[GGA-PBEsol] cubic Sc6MgCdC2 (Fm-3m), (001) biaxial strain, ε = +1.5%: average volume per atom = 19.0 Å3/atom
[GGA-PBEsol] trigonal Mn2CoO3 (P-3m1): magnetic moment = 1.85 μB per atom
[GGA-PBE] tetragonal TiTaW2 (P4/mmm): DOS within ~0.2 eV of EF = 1.196 states/eV per atom, ⟨vF⟩ = 4.898 10⁵ m/s
[PBE0@PBE] orthorhombic ordered Mg0.75Cd0.25F2 (Cmmm), uniaxial [100] strain of +3%: theoretical minimum direct energy gap = 8.125 eV
[GGA-PBE] α-GeTe (R3m), -0.75% biaxial strain in the (0001) plane: reciprocal of the direction-averaged inverse hole effective mass = 0.124 m_0; vs expt.: GeTe (R3m): hole mass 0.3 m_e (2e+20 carriers per cm³, density-of-states)
[MACE-MPA-0 (machine-learned potential)] orthorhombic Ta2VC3 (Immm), (001) biaxial strain, ε = -1.2%: average volume per atom = 10.4 Å3/atom
[rev-vdW-DF2] orthorhombic CoGeH3 (Cmcm): average volume per atom = 9.0 Å3/atom
[MACE-MPA-0 (machine-learned potential)] tetragonal RuNiIrAl2 (I4mm) (remark: doubtful: it relaxed to a cell whose proportions differ from the given one's by over 8%): average volume per atom = 13.4 Å3/atom
[GW (G0W0@PBEsol)] trigonal SiC (carborundum) (P3m1), (10-10) biaxial strain, ε = +2.4%: theoretical band gap = 2.25 eV; vs expt.: unstrained SiC (4H, P63mc): band gap 3.26 eV (below 5 K)
[HSE] RbCsCuBr4 (I-4m2): magnetic moment = 0.14 μB per atom
[rev-vdW-DF2] monoclinic ordered GeS0.125Se0.875 (Cm), (001) biaxial strain, ε = +1.6%: strain energy per atom = 3.224 meV atom⁻¹, average in-plane normal stress (+ tensile, − compressive) = 1.392 GPa
[GGA-PBE] CuGaSSe (Pmm2), +1% biaxial strain in the (001) plane: average volume per atom = 21.2 Å3/atom
[MACE-MPA-0 (machine-learned potential)] tetragonal TiWTe8 (P422), (001) biaxial strain, ε = -1.2%: strain energy per atom = 2.694 meV atom⁻¹, average in-plane normal stress (+ tensile, − compressive) = -1.269 GPa
[WC] tetragonal CuTaCo2 (P4/mmm), in the unit cell of TiTaCo2: DOS within ~0.2 eV of EF = 1.178 states/eV per atom, ⟨vF⟩ = 2.603 10⁵ m/s, spin polarization near the Fermi level = -1.46 %, maximum spin magnetic moment on a single atom = 0.059 Bohr magnetons
[MACE-MPA-0 (machine-learned potential)] tetragonal CoAgAl2 (P4/mmm): Voigt–Reuss–Hill shear modulus = 52.48 GPa, Hill-averaged Young's modulus = 140.0 GPa, elastic modulus C11 = 216.8 GPa, elastic modulus C12 = 96.42 GPa, elastic modulus C13 = 122.7 GPa, elastic modulus C33 = 155.1 GPa
[PBE+U] Ba4Mg3NiF16 (Cm): maximum spin magnetic moment on a single atom = 1.840 Bohr magnetons